Calculated properties

formula, case, method, d_min(P_ads-Zn_surf) [Å], largest P-H bond length change upon adsorption [Å]
PH3 on clean sphalerite-structure ZnS(110), "coverage 0.82 per nm², intact", r2SCAN+rVV10, 2.44, -0.012